{"formula": "Al1 As2 Ga2 P1", "sg": "P3m1, #156", "xc": "GFN1-xTB (tight binding)", "arithmetic mean of the Voigt and Reuss shear moduli [GPa]": 31.39, "Hill-averaged Young's modulus [GPa]": 80.06, "C11 [GPa]": 109.4, "C12 [GPa]": 41.30, "C13 [GPa]": 32.45, "C33 [GPa]": 103.6}
{"formula": "Mg5 Sr1 Te6", "sg": "C2/m, #12", "xc": "MACE-MPA-0 (machine-learned potential)", "volume [Å³/atom]": 29}